Calculated properties

anti-NiAs-type niobium nitride by r²SCAN → unit-cell edge length a 2.969 angstrom, c lattice constant 5.582 angstrom, density 8.332 g/cm³, mean nearest-neighbour distance 2.210 angstrom [experiment: a = 2.968, c = 5.549 Å (δ', anti-NiAs type, 298 K); NbN (hexagonal): density = 8.4 g/cm³]